Computed values

Task: estimate the r²SCAN with semicore states result for an O atom (bonded to 2 Ga and 1 Zn at 1.81 to 1.95 Å) in amorphous Ga-Zn-O with Ga:Zn = 1:1 (defect-free quenched configuration #5) (remark: such values missed their lab check; a learned potential made the glass).
Answer: quadrupole coupling C_Q of ¹⁷O 4.76 MHz

Task: estimate the r2SCAN meta-GGA result for an O atom (bonded to 2 In and 1 Zn; 3.05 Å from the defect) at interstitial H (charge +1; as a hydroxyl; nearest metals Zn at 2.4 Å, In at 2.5 Å, Zn at 2.7 Å, In at 2.7 Å and Ga at 3.0 Å) in amorphous indium gallium zinc oxide with an atomic ratio of In:Ga:Zn = 2:1:3 (remark: such values missed their lab check; a learned potential made the glass; includes a lasting rearrangement of the glass).
Answer: quadrupole coupling C_Q of ¹⁷O 5.41 MHz and field-gradient asymmetry η 0.21

Q: What does HSE06 on r²SCAN geometries give for an O atom (bonded to 4 Zn; 2.56 Å from the defect) at an O vacancy holding two H (charge +2; as one H on metal and a hydroxyl; the missing O was bonded to 4 Zn; nearest metals Zn at 1.8 Å, Zn at 1.9 Å, Zn at 2.1 Å, Zn at 2.4 Å and Zn at 3.4 Å) in amorphous Ga-Zn-O with Ga:Zn = 1:2 (remark: such values missed their lab check; a learned potential made the glass; the sign means little, as η is near 1)?
A: The quadrupole coupling C_Q of ¹⁷O is 2.06 MHz.

Q: What does LAK on r²SCAN geometries give for an O atom (bonded to 2 In and 1 Ga; 3.33 Å from the defect) at an O vacancy holding one H (charge -1; as H on metal; the missing O was bonded to 1 In, 1 Ga and 1 Zn; nearest metals Ga at 1.5 Å, In at 1.8 Å, Zn at 2.1 Å, In at 3.6 Å and In at 3.6 Å) in amorphous indium gallium zinc oxide with an atomic ratio of In:Ga:Zn = 2:1:1 (remark: such values missed their lab check; a learned potential made the glass; it may ionize in a larger cell; metals trap two of the electrons, and in HSE06 such forms are almost never as stable as charge +1)?
A: The quadrupole coupling C_Q of ¹⁷O is 3.95 MHz.

Task: estimate the r²SCAN with semicore states result for an O atom (bonded to 1 In and 2 Ga at 1.84 to 2.26 Å) in amorphous In-Ga-O with In:Ga = 1:5 (defect-free quenched configuration #3) (remark: such values missed their lab check; a learned potential made the glass).
Answer: quadrupole coupling C_Q of ¹⁷O 6.12 MHz

Q: What does r2SCAN meta-GGA give for an O atom (neighbours Ga at 1.86 Å (which has 4 O), In at 2.23 Å (5 O), In at 2.26 Å (6 O), In at 2.59 Å (6 O); 2.4 Å from the defect) at an O vacancy (charge +2; the missing O was bonded to 3 In and 1 Ga; nearest metals In at 1.9 Å, In at 2.2 Å, Ga at 2.4 Å, In at 2.6 Å and In at 3.3 Å) in amorphous In-Ga-O with In:Ga = 3:1 (remark: such values missed their lab check; a learned potential made the glass; the sign means little, as η is near 1)?
A: The quadrupole coupling C_Q of ¹⁷O is 3.22 MHz and the field-gradient asymmetry η is 0.88.

Task: estimate the HSE06 on r²SCAN geometries result for an O atom (bonded to 2 Ga and 1 Zn; 3.28 Å from the defect) at interstitial H (charge -1; as a hydroxyl; nearest metals Ga at 2.4 Å, Ga at 2.6 Å, Ga at 2.9 Å, Zn at 3.0 Å and Ga at 3.1 Å) in amorphous Ga-Zn oxide (Ga:Zn = 2:1) (remark: such values missed their lab check; a learned potential made the glass; metals trap two of the electrons).
Answer: quadrupole coupling C_Q of ¹⁷O 5.97 MHz

Q: What does LAK on r²SCAN geometries give for an O atom (bonded to 2 Ga and 1 Zn; 3.86 Å from the defect) at an O vacancy with one H 3.9 Å away (charge +1; as H on metal; the missing O was bonded to 3 Ga; the metals nearest to the vacant site are Ga at 1.8 Å, Ga at 2.1 Å, Ga at 2.4 Å, Ga at 2.9 Å and Ga at 3.2 Å) in amorphous Ga-Zn oxide (Ga:Zn = 5:1) (remark: such values missed their lab check; a learned potential made the glass; the sign means little, as η is near 1)?
A: The quadrupole coupling C_Q of ¹⁷O is -4.86 MHz.

Task: estimate the HSE06 on r²SCAN geometries result for an O atom (bonded to 2 In and 1 Ga; 3.37 Å from the defect) at interstitial H (charge -1; as a hydroxyl; nearest metals Ga at 2.4 Å, Ga at 2.5 Å, In at 2.5 Å, Ga at 3.3 Å and Ga at 3.5 Å) in amorphous In-Ga-Zn oxide (In:Ga:Zn = 1:4:1) (remark: such values missed their lab check; a learned potential made the glass; the structure isn't a minimum in HSE06; metals trap two of the electrons, and in HSE06 such forms are almost never as stable as charge +1; includes a lasting rearrangement of the glass).
Answer: quadrupole coupling C_Q of ¹⁷O 6.25 MHz

Q: What does r2SCAN meta-GGA give for an O atom (bonded to 2 In and 2 Zn; 2.79 Å from the defect) at an O vacancy holding one H (charge +1; as H on metal; the missing O was bonded to 3 In and 1 Zn; nearest metals In at 1.9 Å, In at 2.3 Å, In at 2.3 Å, Zn at 2.7 Å and In at 3.3 Å) in amorphous In-Zn-O with In:Zn = 2:1 (remark: such values missed their lab check; a learned potential made the glass)?
A: The quadrupole coupling C_Q of ¹⁷O is 1.85 MHz and the field-gradient asymmetry η is 0.74.

Task: estimate the r2SCAN meta-GGA result for an O atom (bonded to 2 In and 2 Ga; 3.37 Å from the defect) at interstitial H (charge +1; as a hydroxyl; nearest metals Ga at 2.3 Å, In at 2.6 Å, In at 2.6 Å, Ga at 2.7 Å and Ga at 2.7 Å) in amorphous In-Ga oxide (In:Ga = 1:2) (remark: such values missed their lab check; a learned potential made the glass).
Answer: quadrupole coupling C_Q of ¹⁷O 2.67 MHz and field-gradient asymmetry η 0.86

Task: estimate the LAK on r²SCAN geometries result for an O atom (bonded to 1 In and 2 Ga; 2.91 Å from the defect) at an O vacancy (charge 0; the missing O was bonded to 2 Ga and 1 Zn; nearest metals Ga at 1.6 Å, Ga at 1.9 Å, Zn at 2.6 Å, Ga at 3.0 Å and Ga at 3.1 Å) in amorphous indium gallium zinc oxide with an atomic ratio of In:Ga:Zn = 1:2:1 (remark: such values missed their lab check; a learned potential made the glass).
Answer: quadrupole coupling C_Q of ¹⁷O 3.60 MHz

Task: estimate the r2SCAN meta-GGA result for an O atom (bonded to 1 In, 1 Ga and 1 Zn; to 2 In and 2 Zn without the defect; 3.18 Å from the defect) at an O vacancy (charge +2; the missing O was bonded to 1 In and 2 Ga; nearest metals In at 1.9 Å, Ga at 2.2 Å, Ga at 2.7 Å, Ga at 3.4 Å and Ga at 3.5 Å) in amorphous indium gallium zinc oxide with an atomic ratio of In:Ga:Zn = 3:2:1 (remark: such values missed their lab check; a learned potential made the glass; includes a lasting rearrangement of the glass).
Answer: quadrupole coupling C_Q of ¹⁷O 4.85 MHz and field-gradient asymmetry η 0.78

Q: What does r2SCAN meta-GGA give for an O atom (bonded to 4 Zn; to 5 Zn without the defect; 3.02 Å from the defect) at an O vacancy with one H 2.6 Å away (charge -1; as H on metal; the missing O was bonded to 1 Ga and 2 Zn; the metals nearest to the vacant site are Zn at 1.4 Å, Zn at 1.5 Å, Zn at 1.8 Å, Ga at 2.5 Å and Zn at 2.9 Å) in amorphous Ga-Zn-O with Ga:Zn = 1:5 (remark: such values missed their lab check; a learned potential made the glass; it may ionize in a larger cell; metals trap two of the electrons, and in HSE06 such forms are almost never as stable as charge +1; the sign means little, as η is near 1)?
A: The quadrupole coupling C_Q of ¹⁷O is -2.82 MHz and the field-gradient asymmetry η is 0.93.

Q: What does HSE06 on r²SCAN geometries give for an O atom (bonded to 1 In, 1 Ga and 1 Zn; 2.79 Å from the defect) at an O vacancy holding one H (charge -1; as H on metal; the missing O was bonded to 2 In, 1 Ga and 1 Zn; nearest metals In at 1.8 Å, Zn at 1.9 Å, Ga at 2.3 Å, In at 2.6 Å and Zn at 3.0 Å) in amorphous-phase InGaZnO4 (remark: such values missed their lab check; a learned potential made the glass; it may ionize in a larger cell; metals trap two of the electrons, and in HSE06 such forms are almost never as stable as charge +1)?
A: The quadrupole coupling C_Q of ¹⁷O is 5.43 MHz.

Task: estimate the LAK on r²SCAN geometries result for an O atom (bonded to 4 Zn; 2.93 Å from the defect) at an O vacancy holding two H (charge +2; as one H on metal and a hydroxyl; the missing O was bonded to 2 In and 2 Zn; nearest metals Zn at 1.9 Å, In at 2.4 Å, Zn at 2.7 Å, In at 2.7 Å and Zn at 3.1 Å) in amorphous In-Zn-O with In:Zn = 1:2 (remark: such values missed their lab check; a learned potential made the glass).
Answer: quadrupole coupling C_Q of ¹⁷O -3.50 MHz